First-principles data

Compound  Symmetry  Case  Functional  Remark  ΔE_rxn per atom removed (overall reaction) [eV]
5-fold site of α-AlF3(01-12)  -  reaction Al* + 3 F* + 2 CH4(g) → Al vacancy + AlF(CH3)2(g) + 2 HF(g) at a top Al atom (originally bonded to 5 F), periodic surface cell, 1.92 nm² in area  ωB97M-V//r²SCAN+rVV10  r2SCAN+rVV10 missed its lab check on which materials etch  9.13
F-covered amorphous HfO2 (6.7 F atoms/nm²)  -  reaction Hf* + 4 F* + HCOOH(g) → Hf vacancy + HfF3(HCOO)(g) + HF(g) at a top Hf atom (originally bonded to 5 F and 1 O), periodic surface cell, 1.19 nm² in area  RPBE//r²SCAN+rVV10  r2SCAN+rVV10 missed its lab check on which materials etch; one patch of a glass that a learned potential made; the surface is metastable, as it has a lower form  1.92
HfF4(100) with one added HfF4 unit  -  reaction Hf* + 4 F* + CH4(g) → HfF3(CH3)(g) + HF(g) at the added Hf atom (originally bonded to 6 F), periodic surface cell, 1.52 nm² in area  HSE06-D3(BJ)//r²SCAN+rVV10  r2SCAN+rVV10 missed its lab check on which materials etch  3.84
bulk solid InF3  R-3c  etch reaction InF3(s) + 3 HCOOH(g) → In(HCOO)3(g) + 3 HF(g)  r²SCAN+rVV10  -  2.14